BaSr5SO3Te2 (space group Cm) / DFT-PBEsol / formation energy per atom: -2.20 eV/atom
LaScOs (space group P4/nmm) / rSCAN / formation energy per atom: -0.32 eV/atom
Ga₂AuAgSe₄ (space group P2/m, No. 10) / DFT-r2SCAN / formation energy per atom: -0.45 eV/atom
ScNaTe2 (space group R3m) / DFT-PBEsol / formation energy per atom: -1.10 eV/atom
VRu₂WC₄ (space group Pmm2, No. 25) / LAK (remark: doubtful: it includes the strain energy of another functional's geometry) / formation energy per atom: 0.10 eV/atom
ZnRa₂F₆ (space group P-3m1, No. 164) / DFT-HSE06 / formation energy per atom: -3.45 eV/atom
Ni2AuSn (space group I4/mmm) / SCAN (remark: doubtful: it includes the strain energy of another functional's geometry) / formation energy per atom: -0.07 eV/atom
Mo2Se3Te (space group P-6m2) / HSE06+D3(BJ) / formation energy per atom: -0.63 eV/atom
Ta₃B₂ (space group P4/mbm, No. 127) / SOGGA / formation energy per atom: -0.75 eV/atom
LiNO₂ (space group Imm2, No. 44) / GAM / formation energy per atom: -0.82 eV/atom; vs experiment: LiNO2 (phase not stated): formation enthalpy = -372.4 kJ/mol, or -0.9649 eV/atom (298 K)
VTi₃C₂ (space group R-3m, No. 166) / DFT-HSE06 / formation energy per atom: -0.71 eV/atom
Al₅Sb₃Se₃ (space group Pmm2, No. 25) / r²SCAN+SOC / formation energy per atom: -0.56 eV/atom